Calculations on Na6WP4 [#186] with r²SCAN shifted to the HSE06 gap yield a theoretical onset above band gap of 0.04 eV, an onset of direct absorption at 10 per μm of 2.07 eV, a direct absorption at 589 nm of 16 per μm and an efficiency of an ideal solar cell 0.5 μm thick by direct absorption of 23.9 %.